Calculated properties

YAu$_{2}$Al$_{2}$ [I4/mmm] by TM -> electronic density of states near the Fermi level (within about 0.2 eV) 0.488 states/eV per atom
SrPd$_{2}$Si$_{2}$, (100)-oriented film, approximately 8 Å thick by TM -> electronic density of states near the Fermi level (within about 0.2 eV) 0.601 states/eV per atom
MnPdS2 [R-3m], (11-20) surface, 4.7 Å film by DFT (PBEsol) -> electronic density of states near the Fermi level (within about 0.2 eV) 0.584 states/eV per atom, electron spin polarization in an energy window around E$_{F}$ 8.36 %, largest atomic spin magnetic moment 2.209 μ_B
Ti2IrRh [Cmcm], (001) surface, 6.4 Å film by BEEF-vdW -> electronic density of states near the Fermi level (within about 0.2 eV) 1.030 states/eV per atom
LaIrAl$_{3}$ [I4mm] by r2SCAN-L -> electronic density of states near the Fermi level (within about 0.2 eV) 0.600 states/eV per atom
BaPdP [I4$_{1}$md], (100) face, d$_{slab}$ = 6.6 Å by r2SCAN meta-GGA -> electronic density of states near the Fermi level (within about 0.2 eV) 0.827 states/eV per atom
Nb$_{4}$MoGe$_{3}$ [I4/mcm], (101) face, d$_{slab}$ = 11.3 Å by r2SCAN meta-GGA -> electronic density of states near the Fermi level (within about 0.2 eV) 0.492 states/eV per atom
Zr$_{6}$SiSb$_{2}$ [P$\bar{6}$2m], (10$\bar{1}$0) face, d$_{slab}$ = 13.0 Å by r2SCAN+SOC -> electronic density of states near the Fermi level (within about 0.2 eV) 0.755 states/eV per atom
Pt$_{4}$Pd$_{3}$ [Immm], (100) face, d$_{slab}$ = 4.1 Å by HSE06 hybrid DFT -> electronic density of states near the Fermi level (within about 0.2 eV) 1.355 states/eV per atom
V7Ru [I4/mmm], (100) surface, 8.4 Å film by r2SCAN+SOC -> electronic density of states near the Fermi level (within about 0.2 eV) 1.088 states/eV per atom
RhNiCuGa [F-43m], (110) surface, 6.1 Å film by r2SCAN meta-GGA -> electronic density of states near the Fermi level (within about 0.2 eV) 0.888 states/eV per atom
Sc6S5 [C2/m], (110) surface, 10.3 Å film by HSE06 hybrid DFT -> electronic density of states near the Fermi level (within about 0.2 eV) 0.406 states/eV per atom
SrRu$_{2}$Ge$_{2}$ [I4/mmm], (101) face, d$_{slab}$ = 7.9 Å by r2SCAN meta-GGA -> electronic density of states near the Fermi level (within about 0.2 eV) 0.680 states/eV per atom
TiCrAs [P-62m] by HISS -> electronic density of states near the Fermi level (within about 0.2 eV) 0.329 states/eV per atom
Hf2TaSSe5 [Cm], sheet, 1 layer by BEEF-vdW -> electronic density of states near the Fermi level (within about 0.2 eV) 0.332 states/eV per atom
ZrCoGe [Pnma], (010) surface, 9.7 Å film by HSE06 hybrid DFT -> electronic density of states near the Fermi level (within about 0.2 eV) 0.436 states/eV per atom
TiIr$_{5}$ [Cmmm] by rev-vdW-DF2 -> electronic density of states near the Fermi level (within about 0.2 eV) 0.830 states/eV per atom
ThSi2-type yttrium disilicide [I4$_{1}$/amd], (110) face, d$_{slab}$ = 11.1 Å by HSE06 hybrid DFT -> electronic density of states near the Fermi level (within about 0.2 eV) 0.379 states/eV per atom
Ag$_{3}$Al, (11$\bar{2}$0)-oriented film, ~9 Å thick, outermost Ag replaced by Au by r2SCAN meta-GGA -> electronic density of states near the Fermi level (within about 0.2 eV) 0.284 states/eV per atom
Mg$_{7}$InSn$_{2}$ [I4/mmm], (100) face, d$_{slab}$ = 7.2 Å by MS-B86bl -> electronic density of states near the Fermi level (within about 0.2 eV) 0.298 states/eV per atom
HfTa2Nb2, (0001) film, about 10 Å thick (on the ordered crystal's own axes), with Ti for the outermost Ta by LDA+SOC -> electronic density of states near the Fermi level (within about 0.2 eV) 1.770 states/eV per atom, largest atomic spin magnetic moment 0.000 μ_B
Mg$_{2}$Rh [I4/mmm], (110) face, d$_{slab}$ = 4.5 Å by rVV10 -> electronic density of states near the Fermi level (within about 0.2 eV) 0.722 states/eV per atom
Mg$_{4}$NiAu$_{2}$ [R$\bar{3}$m], (10$\bar{1}$0) face, d$_{slab}$ = 5.2 Å by DFT-LDA -> electronic density of states near the Fermi level (within about 0.2 eV) 0.476 states/eV per atom
Mg$_{3}$RhPt$_{2}$In$_{3}$ [P$\bar{6}$2m] by HSE12 -> electronic density of states near the Fermi level (within about 0.2 eV) 0.376 states/eV per atom